DFT-r2SCAN predicts that Y<sub>2</sub>BiSc<sub>3</sub>O<sub>9</sub> (space group P6<sub>3</sub>cm) has an enthalpy of formation of -3.38 eV/atom.
DFT-r2SCAN predicts that Zr<sub>4</sub>Ni<sub>4</sub>Sn<sub>3</sub>Sb (space group P-43m) has an enthalpy of formation of -0.76 eV/atom.
r²SCAN+rVV10 predicts that Rb2NaBiBr6 (space group Fm-3m, no. 225) has an enthalpy of formation of -1.49 eV/atom.
DFT-r2SCAN predicts that NaCON (space group R-3c) has an enthalpy of formation of -1.12 eV/atom.